ScCoTiSi₂ [C2/m], (010) surface plane, film thickness 3.9 Å by r²SCAN+rVV10 → work function 4.18 eV
TiIrZn₂ [F4̄3m], (110) surface plane, film thickness 6.5 Å by PBEsol (remark: doubtful: the cell's symmetry or starting geometry may have kept it from a lower structure) → work function 4.55 eV